Simulation summary

## Sn₄PSe₃ (space group No. 13)
r2SCAN+rVV10 results
Fermi-level DOS including spin-orbit effects: 0.34 per eV per atom

## Ca₈Pd₅Au (space group No. 82)
r²SCAN results
Fermi-level DOS including spin-orbit effects: 0.43 per eV per atom

## TiCoRuSn (space group No. 216)
r²SCAN results
Fermi-level DOS including spin-orbit effects: 0.37 per eV per atom

## PtCu₂Au (space group No. 47)
r²SCAN results
Fermi-level DOS including spin-orbit effects: 0.30 per eV per atom

## MgPt₆Sb (space group No. 225)
r²SCAN results
Fermi-level DOS including spin-orbit effects: 0.54 per eV per atom

## Ag₂Au₅Ga (space group No. 55)
r²SCAN results
Fermi-level DOS including spin-orbit effects: 0.28 per eV per atom

## Sc₄CoSn (space group No. 15)
r²SCAN results
Fermi-level DOS including spin-orbit effects: 0.62 per eV per atom

## Y₆SnSe₅ (space group No. 12)
r2SCAN+rVV10 results
Fermi-level DOS including spin-orbit effects: 0.39 per eV per atom

## Sr₃Au₂In₃ (space group No. 63)
r²SCAN results
Fermi-level DOS including spin-orbit effects: 0.64 per eV per atom

## Cu₃CrTe₃S (space group No. 160)
r²SCAN results
Fermi-level DOS including spin-orbit effects: 0.28 per eV per atom

## TaRu2Zn (space group P4/mmm)
r²SCAN results
Fermi-level DOS including spin-orbit effects: 0.60 per eV per atom
cohesive energy per atom with spin-orbit coupling (SOC): 5.65 eV/atom

## Sr₃Pt₄Si₄ (space group No. 71)
r²SCAN results
Fermi-level DOS including spin-orbit effects: 0.40 per eV per atom

## Ni₁₄GeSb (space group No. 123)
r²SCAN results
Fermi-level DOS including spin-orbit effects: 1.04 per eV per atom

## Sr₂Au₄SnSi₃ (space group No. 115)
r²SCAN results
Fermi-level DOS including spin-orbit effects: 0.35 per eV per atom

## SrPt₂AlSn (space group No. 129)
r²SCAN results
Fermi-level DOS including spin-orbit effects: 0.58 per eV per atom

## WMn₃Ni₁₂ (space group No. 123)
r²SCAN results
Fermi-level DOS including spin-orbit effects: 0.56 per eV per atom
cohesive energy per atom with spin-orbit coupling (SOC): 4.66 eV/atom

## Na₂Au₃Si₂ (space group No. 12)
r²SCAN results
Fermi-level DOS including spin-orbit effects: 0.18 per eV per atom

## Sr2AgSb (space group Amm2)
r2SCAN+rVV10 results
Fermi-level DOS including spin-orbit effects: 0.13 per eV per atom

## TaPd₃Au₂ (space group No. 65)
r²SCAN results
Fermi-level DOS including spin-orbit effects: 0.34 per eV per atom

## La₂IrZn₁₆ (space group No. 160)
r²SCAN results
Fermi-level DOS including spin-orbit effects: 0.41 per eV per atom
cohesive energy per atom with spin-orbit coupling (SOC): 2.30 eV/atom

## EuAu2AlSi (space group P4/nmm)
r²SCAN results
Fermi-level DOS including spin-orbit effects: 0.67 per eV per atom

## KCuPuCl₆ (space group No. 2)
r2SCAN+U+rVV10 results
Fermi-level DOS including spin-orbit effects: 0.56 per eV per atom

## Hf₃NiIr₂ZnGa₂ (space group No. 38)
r²SCAN results
Fermi-level DOS including spin-orbit effects: 0.67 per eV per atom

## Sn₄BiSbTe₂ (space group No. 10)
r2SCAN+rVV10 results
Fermi-level DOS including spin-orbit effects: 0.53 per eV per atom

## Hf₂ZrAs₂ (space group No. 127)
r²SCAN results
Fermi-level DOS including spin-orbit effects: 0.45 per eV per atom

## La₂TaPt₄Ge₃ (space group No. 115)
r²SCAN results
Fermi-level DOS including spin-orbit effects: 0.71 per eV per atom

## Ti3PtZn2 (space group P4mm)
r²SCAN results
Fermi-level DOS including spin-orbit effects: 0.53 per eV per atom
cohesive energy per atom with spin-orbit coupling (SOC): 4.13 eV/atom

## half-Heusler yttrium platinum bismuthide
r2SCAN+rVV10 results
Fermi-level DOS including spin-orbit effects: 0.02 per eV per atom

## TaV₅Mn₆ (space group No. 65)
r²SCAN results
Fermi-level DOS including spin-orbit effects: 0.58 per eV per atom
cohesive energy per atom with spin-orbit coupling (SOC): 4.34 eV/atom

## MoNi₅Pt₆ (space group No. 65)
r²SCAN results
Fermi-level DOS including spin-orbit effects: 0.97 per eV per atom